At the DFT-HSE06 level, an isolated sheet of Bi2 Mn1 Te4 shows an electron affinity of 3.96 eV.
At the DFT-PBEsol level, Sn2InN (space group P63/mmc) (on the lattice of Ti2InN) shows a mean distance to the nearest neighbour of 2.354 Å and a mean distance from the Sn site to its 3 nearest neighbours of 2.216 Å.
According to DFT-PBEsol, rhombohedral Bi1 Fe1 La1 O6 Sc1 (space group R3) (biaxially strained by +2.4% in the (0001) plane) has a net moment of 0.50 μB per atom.
According to DFT-PBE, tetragonal ordered HgS0.5Te0.5 (space group P-4m2) (biaxially strained by +1% in the (001) plane) has an energy relative to the unstrained cell of 0.725 meV/atom and a mean in-plane stress, positive in tension of 0.378 GPa.
At the rSCAN level, NaLaTi2Se6 (space group Amm2) shows an energy of formation of -1.36 eV per atom.
According to revPBE, rhombohedral O4 Ta1 Ti1 (space group R-3m) has a theoretical band gap of 0.00 eV.
At the DFT (LDA) level, trigonal ordered Ge0.75Si0.25 (space group P3m1) shows a volume of 21.6 Å³ per atom.
At the DFT (LDA) level, h-boron nitride (remark: doubtful) shows a hole mass (harmonic mean over directions) of 0.893 m_e.
According to DFT-PBEsol, tetragonal Al7 N8 Y1 (space group P4/mmm) has a volume of 9.3 Å³ per atom.
At the DFT-PBE level, orthorhombic Nb1 Si4 Ta1 Ti2 (space group Pmmm) (at a pressure of 16 GPa) shows a volume of 14.0 Å³ per atom.
According to DFT (LDA), Ta2VTiSi4 (space group Pmm2) has a volume of 14.4 Å³ per atom.
According to DFT (LDA), GeSi3O8 (space group P312) (P312 order with 38% unlike pairs) (remark: doubtful: it includes the strain energy of another functional's geometry) has an energy relative to the P3 order of -0.496 meV/atom.
According to DFT-PBE, orthorhombic Hf2 Nb3 (space group Fmmm) (biaxially strained by +1.5% in the (100) plane) has a longest distance from Nb to its first shell of neighbours of 3.527 Å and a strain normal to the (100) plane of -2.030 %.
According to DFT (LDA), Sc3GaN4 (space group Cmmm) has a density of 5.159 g/cm³, a mean distance to the nearest neighbour of 2.162 Å, a lattice constant a of 6.123 Å, a lattice constant b of 8.858 Å, a lattice constant c of 3.093 Å and a mean distance from the Ga site to its 6 nearest neighbours of 2.175 Å.
At the rigid-ion Morse (force field) level, trigonal Ba2 O9 Sr1 Zr3 (space group P-3m1) shows a lowest optical phonon at the zone centre (negative if imaginary) of 81.12 cm⁻¹.
At the WC level, monoclinic Ga3 Pd7 (space group C2/m) (biaxially strained by -3% in the (001) plane) (remark: doubtful: the average over energy may be far from the value at the Fermi level itself, and can even change the other way) shows a density of states within about 0.2 eV of the Fermi level of 0.282 states/eV per atom.